Calculated properties

hydroxyl-covered monoclinic HfO$_{2}$(-111) with OH densities of 2.3 nm⁻² (terminal) and 2.3 nm⁻² (bridging), Si atom (bonded to C and 3 Cl, and to O of the surface) of intact adsorbed SiMeCl3, 0.76 nm⁻² coverage | r2SCAN on r2SCAN+rVV10 geometries (remark: at best metastable, as a reacted form is lower) | Bader atomic charge q(Si) in the electronic ground state 2.88 e | Bader charge of Si with the core hole (hole charge included) 2.14 e | increase in the adsorbate's Bader electron population with the core hole (an overestimate of the charge transfer) 0.28
β-Si$_{3}$N$_{4}$(10-10) surface terminated with 4.5 NH$_{2}$ and 4.5 NH per nm², band of the antisymmetric C-H stretch of CH3 bonded to N (the 2nd highest in wavenumber of 3 such; 4 modes per cell) at the reacting site after the step N-H* + Hf(NMe2)4 → N-Hf(NMe2)3* + HNMe2, cell area 1.3 nm² | r2SCAN+rVV10 (remark: such values missed their lab check in r2SCAN+rVV10; the product may have lower forms) | ω$_{harm}$ (lowest mode of the band) 2943 cm^-1 | position of the band's highest-lying mode in the harmonic approximation 2958 cm^-1
SiO$_{2}$/Si(001) stack, added C atom (bonded to 1 H at 1.11 Å and 3 Si at 1.95 to 1.96 Å; 4.0 Å into the Si from the interface) at C on Si's site with added H (charge 0; spin moment 1 μB; 3.7 Å into the Si from the interface) in a stack | HSE06 ΔSCF (remark: atoms' shifts narrowly missed their lab check; one small model of the interface; the mean of any spin-split line) | C 1s BE (vs. Si VBM, calibrated to one measured peak) 283.35 eV
hydroxylated (111)-oriented slab of bixbyite In$_{2}$O$_{3}$ with 3.4 bridged OH groups per nm², N atom (in C6H18N3Sn; bonded to 2 C and Sn) of the adsorbed product of the step O-H* + Sn(NMe2)4 → O-Sn(NMe2)3* + HNMe2, 0.56 nm⁻² coverage | r2SCAN on r2SCAN+rVV10 geometries (remark: the product may have lower forms) | Bader atomic charge q(N) in the electronic ground state -1.27 e | Bader charge of N with the core hole (hole charge included) -1.19 e | increase in the adsorbate's Bader electron population with the core hole (an overestimate of the charge transfer) 0.21
cubic O$_{3}$Y$_{2}$ (Ia-3, no. 206), Al$_{\mathrm{Y}}$, charge +2, spin 1, on the Y site with 6 O at a mean 2.28 Å, about C2 symmetry, nucleus: Al with 4 O at 1.82 to 1.86 Å, part of the defect, 2.89 Å from the atom with the most spin | DFT-HSE06 | ²⁷Al C$_{Q}$ -1.99 MHz | EFG asymmetry parameter η 0.40 | spin-up minus spin-down electron count in the atom's Voronoi cell -0.011 electrons | s-orbital spin population in the atom's PAW sphere -0.001 electrons | integrated p spin density inside the atomic PAW sphere -0.003 electrons | d contribution to the site's PAW-sphere spin magnetisation -0.002 electrons
AlF$_{3}$ at Al-terminated ZrAl$_{3}$(110) (D0₂₃ phase) | r2SCAN+rVV10//rev-vdW-DF2 (remark: the same calculation in rev-vdW-DF2 missed its lab check on binding energies) | ΔG of adsorption at 200 °C and a pressure of 10 Pa, harmonic adsorbate model -1.29 eV | ΔG of adsorption at 300 °C and a pressure of 10 Pa, harmonic adsorbate model -1.04 eV | ΔG of adsorption at 400 °C and a pressure of 10 Pa, harmonic adsorbate model -0.79 eV
indium zinc oxide (amorphous, 5 In per 1 Zn), O atom (bonded to 3 In and 1 Zn; 3.52 Å from the defect) at interstitial H (charge +1; as a hydroxyl; nearest metals Zn at 2.5 Å, In at 2.6 Å, In at 2.6 Å, In at 3.0 Å and Zn at 3.2 Å) | DFT-r2SCAN (remark: not checked against measurements; a learned potential made the glass; without the cell's charged background, about 0.2 eV higher per unit of positive charge; with the core hole its sign may differ) | O 1s BE shift (initial state only) vs. mean O BE of the defect-free film 0.35 eV | O 1s binding energy shift in the initial-state approximation, relative to the same atom without the defect 0.03 eV
the aqueous cleavage of the Si-O bond of SiF3-OHf(OH)3 (a cluster model of a silicate of Hf) by OH⁻, 3 further explicit waters, etchant at 1 mol/L, associative path | LC-ωPBE-D3(BJ)/SMD//B3LYP-D4 (remark: this method missed its lab check; the change with temperature is unreliable; the metal has fewer neighbors than in many solids, so may react far more easily than its film; the metal may hold too few waters; forms with a further bridge, which can be much lower, were left out) | decadic logarithm of the Eyring–Polanyi rate per bond in s⁻¹ at 80 °C with etchant at 1 mol dm⁻³ 6.0
zinc blende AsGa (F-43m, no. 216), S$_{\mathrm{As}}$-V$_{\mathrm{As}}$ pair, total spin moment of 0 μB in the +2 charge state and 1 μB in the +1 charge state | DD-r2SCAN (remark: one charge is never the lowest (negative U); the pair isn't bound at some charges) | transition level ε(+2/+1) measured from the VBM 0.51 eV | transition level ε(+2/+1) measured down from the CBM 0.83 eV
amorphous In-Ga-Zn oxide (In:Ga:Zn = 1:2:1), O atom (bonded to 1 In and 2 Ga; 2.82 Å from the defect) at an O vacancy holding one H (charge -1; as H on metal; the missing O was bonded to 1 In, 1 Ga and 1 Zn; nearest metals Zn at 1.7 Å, Ga at 1.9 Å, In at 2.6 Å, Ga at 3.0 Å and Ga at 3.4 Å) | LAK on r2SCAN geometries (remark: such values missed their lab check; a learned potential made the glass; it may ionize in a larger cell; metals trap two of the electrons, and in HSE06 such forms are almost never as stable as charge +1) | ¹⁷O quadrupole coupling constant (C_Q) 4.89 MHz
a free-standing (100) film of 6 cation layers cut from polar orthorhombic (Pca21) ZrO2, polar axis c, 1×2 cell, bare, doped with 1 N for O and 1 F for O per 51 Å² cell, dopants in the second cation layer | one-shot HSE06 on r2SCAN+rVV10 orbitals and geometries (remark: the same calculation in r2SCAN+rVV10 missed its lab check; the doped film is only metastable; the doped film is only metastable with the dopants in the middle) | energy of segregation from the center of the slab (negative if exothermic) -0.120 eV per N
β-Ga$_{2}$O$_{3}$ (C2/m, no. 12), In$_{\mathrm{Ga}}$-S$_{\mathrm{O}}$ pair, charge +1, spin 1/2, on the O site with 3 Ga at a mean 1.91 Å and the Ga site with 6 O at a mean 2.00 Å, about C1 symmetry, nucleus: O with 3 Ga at 1.88 to 2.06 Å and 1 In at 2.18 Å, 3.05 Å from the atom with the most spin | PBEsol on HSE06 geometries (remark: this charge is never the stable one) | ¹⁷O hyperfine coupling (A$_{xx}$ + A$_{yy}$ + A$_{zz}$)/3 -10.5 MHz | axial component of the ¹⁷O hyperfine tensor, (A∥ − A$_{iso}$)/2 -5.16 MHz | ¹⁷O quadrupole coupling constant -2.12 MHz | spin-up minus spin-down electron count in the atom's Voronoi cell 0.031 electrons
initially bare Pd(111), after adsorbing 1.3 Br per nm², reaction HBr(g) → Br(surface) + 1/2 H2(g), 0.79 nm² cell | RPBE//r2SCAN+rVV10 (remark: r2SCAN+rVV10 missed its lab check; its electronic state is in doubt; r2SCAN+rVV10's magnetism here may be an artefact) | average ΔE of reaction over the coverage range from zero to the present coverage -0.83 eV
O vacancy near the amorphous La$_{2}$O$_{3}$/amorphous HfO$_{2}$ interface, layer: amorphous HfO$_{2}$, distance from interface 1: 5.4 Å, bonded atoms: 3 Hf | DFT-HSE06 (remark: one site in one model) | net spin moment, q = -2 0.00 μ_B | d$_{min}$(Hf–Hf) across the vacancy, q = -2 3.15 Å
indium gallium oxide (amorphous, 1 In per 1 Ga), O atom (bonded to 1 In and 2 Ga; 2.85 Å from the defect) at an O vacancy holding one H (charge +1; as H on metal; the missing O was bonded to 2 In and 2 Ga; nearest metals Ga at 2.1 Å, In at 2.2 Å, Ga at 2.4 Å, In at 2.9 Å and In at 3.4 Å) | DFT-r2SCAN (remark: not checked against measurements; a learned potential made the glass; the structure isn't a minimum in HSE06; without the cell's charged background, about 0.2 eV higher per unit of positive charge; with the core hole its sign may differ) | O 1s BE shift (initial state only) vs. mean O BE of the defect-free film 0.40 eV | O 1s binding energy shift in the initial-state approximation, relative to the same atom without the defect 0.32 eV
CdF$_{2}$(111) facet, reaction Cd(OCH3)* + F* + Si(CH3)3(OCH3)(g) → Cd(OCH3)2* + SiF(CH3)3(g) at a top Cd atom (originally bonded to 7 F), 1.50 nm² surface cell | r2SCAN+rVV10 (remark: not checked against measurements; a state may be metastable) | ΔE of ligand uptake -0.21 eV
amorphous In-Ga-Zn oxide (In:Ga:Zn = 4:1:1), O atom (bonded to 2 In and 1 Ga at 1.87 to 2.10 Å), defect-free, quenched sample 6 | HSE06 on r2SCAN geometries (remark: such values missed their lab check; a learned potential made the glass) | ¹⁷O quadrupole coupling constant (C_Q) 4.57 MHz
ordered Hf$_{0.5}$Zr$_{0.5}$O$_{2}$ (Pc, no. 7), F$_{\mathrm{O}}$-Y$_{\mathrm{Hf}}$ pair, polar orthorhombic phase, Hf and Zr in alternate (001) planes, charge +1, spin 1/2, on the O site with 2 Hf and 1 Zr at a mean 2.11 Å, about C1 symmetry, nucleus: Y with 1 F at 2.20 Å and 6 O at 2.20 to 2.35 Å, part of the defect, 2.35 Å from the atom with the most spin | PBEsol on HSE06 geometries (remark: a lower, rearranged state exists; the isotropic part lacks core polarization) | isotropic HFCC of ⁸⁹Y 0.91 MHz | ⁸⁹Y uniaxial hyperfine constant (A∥ − a$_{iso}$)/2 -0.58 MHz
SiH$_{2}$I$_{2}$(ads) → SiH$_{2}$I(ads) + I(ads) on Ni-terminated δ-Ni$_{2}$Si(100) (axes b < a < c), Si-precovered at 13.4 nm⁻², surface cell area 1.05 nm² | RPBE//rev-vdW-DF2 (remark: the surface itself rearranges; the saddle is mainly another motion than the bond's breaking; it binds differently on the clean surface) | change in transition-state energy from the clean surface, with both energies relative to the gas 1.73 eV
Al$_{2}$SiO$_{5}$ film on the GaN(0001) substrate, Ga atom (bonded to 3 N at 1.91 to 1.94 Å and 1 Cl at 2.19 Å; bonded to the added Cl; 1.1 Å into the GaN from the interface at the Ga face (0001) of GaN) at a Ga dangling bond (backed by three N) with added Cl (charge 0; 0.1 Å into the GaN from the interface at the Ga face (0001) of GaN) in a stack | r2SCAN ΔSCF on HSE06 geometries (remark: atoms' shifts narrowly missed their lab check; one small model of the interface; includes a wider rearrangement of the stack) | Ga 2p XPS peak shift towards higher binding energy from the mean peak position inside defect-free GaN 0.52 eV
clean (110) surface of molybdenum, band of the Si-F stretch of F bonded to Si (one mode per cell) at the reacting site before the step F* + SiF3* → SiF4 (earlier: SiF4 dissociates at its bond to F), cell area 1.1 nm² | r2SCAN+rVV10 (remark: such values missed their lab check in r2SCAN+rVV10) | harmonic wavenumber 904 cm^-1
indium gallium oxide (amorphous, 3 In per 1 Ga), In atom (bonded to 5 O; 3.63 Å from the defect) at interstitial H (charge +1; as a hydroxyl; nearest metals In at 2.6 Å, Ga at 2.6 Å, Ga at 2.7 Å, In at 2.9 Å and In at 2.9 Å) | LAK on r2SCAN geometries (remark: such values missed their lab check, which had only other elements; a learned potential made the glass; the sign means little, as η is near 1) | ¹¹⁵In nuclear quadrupole coupling constant (C_Q) -260 MHz
indium zinc oxide (amorphous, 1 In per 5 Zn), O atom (bonded to 4 Zn; 3.94 Å from the defect) at an O vacancy holding two H (charge 0; as two H on metals; the missing O was bonded to 2 In and 2 Zn; nearest metals Zn at 1.9 Å, In at 2.2 Å, In at 2.5 Å, Zn at 2.7 Å and Zn at 3.6 Å) | HSE06 on r2SCAN geometries (remark: such values missed their lab check; a learned potential made the glass) | ¹⁷O quadrupole coupling constant (C_Q) -2.50 MHz
gaseous Fe(CO)4, name: tetracarbonyliron | G0W0@ωB97X-D3(BJ)//ωB97X-D3(BJ) (remark: not checked against measurements; a ground state's spin is unsure) | IE of occupied level 7, numbered from the top with degenerate levels merged 14.7 eV | IE of occupied level 8, numbered from the top with degenerate levels merged 14.7 eV | IE of occupied level 9, numbered from the top with degenerate levels merged 14.9 eV | IE of occupied level 10, numbered from the top with degenerate levels merged 15.0 eV | IE of occupied level 11, numbered from the top with degenerate levels merged 15.9 eV | IE of occupied level 12, numbered from the top with degenerate levels merged 16.3 eV
one O atom on free-standing graphene with a divacancy whose 4 rim atoms each carry one H | RPBE-D3(0) on r2SCAN+rVV10 geometries (remark: r2SCAN+rVV10 missed the one such barrier measured; partly strain, at r2SCAN+rVV10's lattice constant) | ΔE from the free atom to the saddle point for through-sheet diffusion -1.66 eV | E$_{TS}$ for penetration relative to ½ O$_{2}$ 1.22 eV | penetration TS energy referenced to an adatom on the defect-free sheet 0.16 eV
homogeneous gas reaction in which CuCl oxidatively adds HBr to afford CuHBrCl | transition-state theory with Eckart tunneling on ωB97M-V//ωB97X-D3(BJ) (remark: this method missed its lab check on rates; needs a change of spin, so may be far slower; may be far slower at low pressure; a path in another spin may be far faster) | base-10 logarithm of the probability of reaction per collision on the triplet surface at 100 °C in the high-pressure limit -35.3 | base-10 logarithm of the probability of reaction per collision on the triplet surface at 200 °C in the high-pressure limit -28.2 | base-10 logarithm of the probability of reaction per collision on the triplet surface at 300 °C in the high-pressure limit -23.6 | base-10 logarithm of the probability of reaction per collision on the triplet surface at 400 °C in the high-pressure limit -20.3
wurtzite Al$_{0.67}$Sc$_{0.33}$N co-doped with Ca (4.17% of cation sites) and Hf (4.17% of cation sites), stress-free, single Al$_{28}$Sc$_{16}$Hf$_{2}$Ca$_{2}$N$_{48}$ special quasirandom structure, collective polarization reversal through the hexagonal-BN-like intermediate | DFT-r2SCAN (remark: the same calculation in r2SCAN+rVV10 missed its lab check; real films switch at far lower fields) | intrinsic switching field from the maximum slope of the energy path, forward 11.2 MV/cm | intrinsic coercive field from max. dE/dP along the path, backward switching 10.2 MV/cm
solid W(iPr-amd)(C3H7N)Cl3 (C3H7N has SMILES CC(C)[N-2]), molecular crystal, P21/c, Z = 8 (primitive cell), ordered model of the disordered structure | r2SCAN+rVV10//rev-vdW-DF2 (remark: the same calculation in rev-vdW-DF2 missed its lab check on differences between like compounds) | ΔE$_{sub}$ (static, no vibrations) 129.7 kJ/mol | ΔH$_{sub}$(298 K) estimated as ΔE$_{static}$ − 2RT 124.7 kJ/mol
lithium-doped HfO$_{2}$ in the polar Pca2_1 phase, Li on 6.25% of cation sites with compensating V_O on 4.69% of O sites, unstressed, one Hf$_{30}$Li$_{2}$O$_{61}$ special quasi-random structure, single-domain, long axis labelled 1, positive 3 along the polarization relative to the fluorite parent phase | DFT-HSE06 (remark: not checked against measurements) | d33,f (clamped film, along c) -1.06 pm/V
reactant adduct in the vapor-phase ligand-exchange step GaH(C$_{2}$H$_{5}$)$_{2}$ + BH$_{3}$ → GaH$_{2}$(C$_{2}$H$_{5}$) + BH$_{2}$CH$_{2}$CH$_{3}$, multiplicity: singlet | PW6B95-D3(BJ)//ωB97X-D3(BJ) (remark: not checked against measurements) | H$_{rel}$ (298 K, separated reactants as zero) -158.3 kJ/mol
RuTi (Pm-3m, no. 221), vacancy-mediated Cr diffusion, occupying the Ti lattice site, associated with a missing Ti atom | PBEsol on r2SCAN geometries (remark: not checked against measurements) | solute–vacancy binding enthalpy at 0 K (positive when the pair is bound) 0.09 eV
the aqueous cleavage of the Ga-O bond of GaF2(H2O)-OGa(OH)2(H2O) (a cluster model of Ga2O3) by acid hydrolysis with H3O⁺, 3 further explicit waters, etchant at 1 mol/L, hydrolysis | r2SCAN-D4/SMD//B3LYP-D4 (remark: this method missed its lab check; includes the metal's uptake of water; the metal may hold too few waters; forms with a further bridge, which can be much lower, were left out) | G(reactant complex) − G(separated reactants) at 25 °C -42.4 kJ/mol | relative Gibbs energy of the post-reaction complex (25 °C, separated reactants as zero) -30.5 kJ/mol